r2SCAN predicts that SrHfO3 [P4/mbm] (+1.5% uniaxial strain along [110]) has a lattice parameter a of 5.778 Å, a length of lattice vector c of 4.122 Å, a crystallographic density Dx of 7.582 g/cm3, a mean NN distance of 2.185 Å, a shortest Sr–X distance (X in the first shell) of 2.646 Å and a longest Sr bond length in the first coordination shell of 2.889 Å. As measured, unstrained SrHfO3 (perovskite) has a density of 7.74 g/cm³ (from unit-cell volume).